hybrid DFT (HSE06) run on Si, B-Mn pair (B_Si–Mnᵢ), charge +1, spin 5/2, about C3v symmetry, nucleus: Mn with 1 B at 2.21 Å and 9 Si at 2.48 to 2.82 Å, part of the defect and with the most spin (remark: transition-metal guests' couplings missed their lab check; the orbital term is left out, and may be large) finished: smallest-magnitude principal value of the ⁵⁵Mn hyperfine tensor = -90.2 MHz, principal value of A(⁵⁵Mn) with the second-largest magnitude = -90.2 MHz, largest-magnitude principal value of the ⁵⁵Mn hyperfine tensor = -91.6 MHz, ⁵⁵Mn A_iso (core-polarisation contribution) = -203 MHz